Simulation summary

| formula | symmetry | method | result |
|---|---|---|---|
| CoPt2 | Immm | r²SCAN | net magnetization 0.92 μ_B/atom |
| ZrTi4Mn5 | P4/mmm | r²SCAN | μ_0M_s 0.56 T; spin polarization P at the Fermi energy -59 % |